CdTl2SnSb4 [Cm]
functional: DFT-PBEsol
⟨d⟩ from the Tl site to its 4 NNs: 2.867 Å

GaTlSeTe [Cm, #8]
functional: rev-vdW-DF2
⟨d⟩ from the Tl site to its 4 NNs: 3.028 Å